Simulation summary

Hf$_{2}$NbC$_{2}$ in R$\bar{3}$m by hybrid DFT (HSE06) → minimum optical phonon frequency ω$_{min}$ at the Γ point (imaginary modes negative) 49.24 cm^-1
Ba$_{2}$Y$_{2}$LiAg$_{3}$ in I4mm, -1.5% [001] uniaxial strain, lateral dimensions fixed by MACE-MPA-0 (machine-learned potential) → ΔE vs. the undeformed cell 1.163 meV atom⁻¹, uniaxial stress (tension positive) -0.864 GPa
Bi$_{4}$Se$_{2}$S in R$\bar{3}$m, external pressure of 3 GPa by BEEF-vdW → D(E) averaged from about 0.2 eV below to about 0.2 eV above E$_{F}$ 0.122 states/eV per atom
Y2AlAg in Fm-3m by WC → D(E) averaged from about 0.2 eV below to about 0.2 eV above E$_{F}$ 0.853 states/eV per atom, avg. Fermi velocity v$_{F}$ 2.631 10⁵ m/s
Ti$_{2}$WIn in P4/mmm by optB88-vdW → minimum optical phonon frequency ω$_{min}$ at the Γ point (imaginary modes negative) 113.8 cm^-1
Ni2Sn in Pmmn by DFT (r2SCAN) → theoretical density 9.290 g/cc, mean nearest-neighbour distance 2.514 Å, lattice parameter a 3.020 Å, lattice constant b 4.051 Å, unit-cell edge length c 6.898 Å, mean bond length between the Sn site and its 11 nearest neighbours 2.669 Å
Ta$_{3}$Fe in P4/mmm by DFT (r2SCAN) → minimum optical phonon frequency ω$_{min}$ at the Γ point (imaginary modes negative) 109.0 cm^-1
TaRhNiCu in I$\bar{4}$m2 by DFT (PBEsol) → ΔH$_{f}$ -0.36 eV/atom
HfVSe$_{4}$ in P2/m by DFT (r2SCAN) → net magnetization 0.19 μB/atom
ordered Ru$_{3}$ZnSi$_{1.5}$Ge$_{0.5}$ in I4mm by MACE-MPA-0 (machine-learned potential) → ΔH$_{f}$ -0.39 eV/atom
K2NiF4-type Sr$_{2}$TiO$_{4}$, ε$_{biax}$ = +1% in the (110) plane by DFT (PBEsol) → ΔE vs. the undeformed cell 2.056 meV atom⁻¹, average in-plane stress (tensile positive) 2.635 GPa
Au2In2SnSb in P-4m2 by DFT (PBEsol) → D(E) averaged from about 0.2 eV below to about 0.2 eV above E$_{F}$ 0.399 states/eV per atom, direction-averaged Drude plasma frequency 6.011 eV, intraband plasma frequency ω$_{p}$ (E ∥ ab) 5.989 eV, bare c-axis plasma frequency ω$_{p}$,c 6.054 eV, mean ρ$_{0}$ × λ over crystal directions 13.22 10⁻¹⁶ Ω m², ρ$_{0λ}$ within the basal plane 13.30 10⁻¹⁶ Ω m²
Y$_{2}$AuAg$_{3}$ in P4mm by AM05 → calculated E$_{gap}$ 0.00 eV
Hf$_{2}$InAlC in P4/mmm by DFT (PBEsol) → bulk modulus K 144 GPa
Sr$_{3}$As$_{2}$ in P$\bar{3}$m1 by DFT (PBEsol) (remark: doubtful) → low-frequency dielectric constant 17.7
AgIrS2 in R-3m by PET-OMat-S (machine-learned potential) → bulk modulus K 96 GPa